{"compound": "melt-quenched amorphous InGaZnO4 (quench rate 270 K/ps)", "system": "Ga atom (bonded to 4 O; 3.59 Å from the defect) at an O vacancy holding one H (charge +1; as H on metal; the missing O was bonded to 2 In and 1 Ga; nearest metals Ga at 1.5 Å, In at 2.2 Å, In at 2.7 Å, Ga at 3.5 Å and Ga at 3.6 Å)", "method": "DFT-r2SCAN", "remark": "such values missed their lab check; a learned potential made the glass", "quadrupole coupling C_Q of ⁷¹Ga [MHz]": -11.1, "field-gradient asymmetry η": 0.53}